Calculated properties

We ran DFT (PBEsol) on CoNi2Pd [#123] and found that its DOS within ~0.4 eV of E_F is 1.192 states/eV per atom, its spin polarization P close to the Fermi level is -58.78 % and its maximum spin magnetic moment on a single atom is 1.815 μB.
When Al3HfIr4 [#123] is calculated with hybrid DFT (HSE06), the DOS within ~0.4 eV of E_F is 0.231 states/eV per atom.
When B12BaY [#123] is calculated with hybrid DFT (HSE06), the DOS within ~0.4 eV of E_F is 0.062 states/eV per atom.
When the point defect Ga(B) in RuB2 (ruthenium diboride) [#59] (25% Ga doping) is calculated with DFT (PBEsol), the DOS within ~0.4 eV of E_F is 0.291 states/eV per atom.
When Te substituting for Sb in BaZn2Sb2 [I4/mmm] (1 in 10) is calculated with r²SCAN+SOC, the DOS within ~0.4 eV of E_F is 0.145 states/eV per atom.
When the point defect H(i) (q = 0) in Mg3SnZn8 [#156] (36-atom supercell) is calculated with DFT (r2SCAN), the DOS within ~0.4 eV of E_F is 0.262 states/eV per atom.
We ran N12 on the point defect Cl(O) (site 1 of 8) in NbO8TaTi2 [#8] (sublattice concentration 1/32) and found that its DOS within ~0.4 eV of E_F is 0.491 states/eV per atom.
We ran DFT (LDA) on the point defect V(S) (q = 0) (site 1 of 3) in NbS3Se5W3 [#156] (36-atom supercell) and found that its DOS within ~0.4 eV of E_F is 0.307 states/eV per atom.
When Al12Mo2NbTi [#139] is calculated with hybrid DFT (HSE06), the DOS within ~0.4 eV of E_F is 0.249 states/eV per atom.
We ran HISS on the point defect Lu(Nb) in β-niobium subcarbide [#162] (sublattice concentration 1/18) and found that its DOS within ~0.4 eV of E_F is 0.371 states/eV per atom.
We ran DFT (r2SCAN) on the point defect V(Sr) (q = 0) in AuSrZn3 [#107] (25-atom supercell) and found that its DOS within ~0.4 eV of E_F is 0.445 states/eV per atom.
We ran DFT (PBEsol) on the point defect Sc(Bi) (q = 0) in BiCu2Sc2 [#127] (30-atom supercell) and found that its DOS within ~0.4 eV of E_F is 0.685 states/eV per atom.
When C substituting for N (site 5 of 7) in Hf3Zr3TiN7 [I4mm] (7.14% C) is calculated with mBEEF, the DOS within ~0.4 eV of E_F is 0.331 states/eV per atom.
When the point defect Co(V) (q = 0) in CoTa2V3 [#166] (24-atom supercell) is calculated with rev-vdW-DF2, the DOS within ~0.4 eV of E_F is 1.174 states/eV per atom.
When the point defect K(Mo) in VMoO5 (vanadyl molybdate) [#85] (sublattice concentration 1/4) is calculated with DFT (r2SCAN), the DOS within ~0.4 eV of E_F is 0.297 states/eV per atom, the spin polarization P close to the Fermi level is -53.08 %, the total spin magnetic moment of the cell is 1 μB and the maximum spin magnetic moment on a single atom is 0.121 μB.
We ran DFT (PBEsol) on F substituting for O (site 2 of 3) in Pd4AgO8 [C2/m] (1 in 16) and found that its DOS within ~0.4 eV of E_F is 0.392 states/eV per atom.
We ran HSE06+D3(BJ) on the point defect Fe(Nb) in Mo2NbS8Ta [#25] (sublattice concentration 1/4) and found that its DOS within ~0.4 eV of E_F is 0.149 states/eV per atom.
When a K-on-Ti substitution in epsilon-dititanium nitride (1 in 16) is calculated with optB88-vdW, the DOS within ~0.4 eV of E_F is 0.657 states/eV per atom.
When the point defect H(i) (q = 0) in Al2Y3 [#127] (30-atom supercell) is calculated with DFT (PBEsol), the DOS within ~0.4 eV of E_F is 1.171 states/eV per atom.
We ran TM on the point defect P(S) (q = 0) (site 2 of 3) in a sheet of AgP2S6V (20-atom supercell) (remark: not the ground state) and found that its DOS within ~0.4 eV of E_F is 0.281 states/eV per atom, its spin polarization P close to the Fermi level is 22.11 %, its total spin magnetic moment of the cell is 3.026 μB and its maximum spin magnetic moment on a single atom is 1.689 μB.
When Cl substituting for Te (site 5 of 5) in La2Te5 [P21/m] (1 in 20) is calculated with vdW-DF-cx, the DOS within ~0.4 eV of E_F is 0.292 states/eV per atom.
When As substituting for Bi in BiNiF6 [R-3] (1 in 4) is calculated with DFT (r2SCAN), the DOS within ~0.4 eV of E_F is 0.254 states/eV per atom, the spin polarization P close to the Fermi level is 12.02 % and the maximum spin magnetic moment on a single atom is 1.540 μB.
We ran hybrid DFT (HSE06) on the point defect H(i) (q = 0) in GeSi10Sn3 [#8] (42-atom supercell) and found that its DOS within ~0.4 eV of E_F is 0.052 states/eV per atom.
When Ni3Pt [#65] is calculated with DFT (PBEsol), the DOS within ~0.4 eV of E_F is 1.500 states/eV per atom, the spin polarization P close to the Fermi level is -52.27 % and the maximum spin magnetic moment on a single atom is 0.722 μB.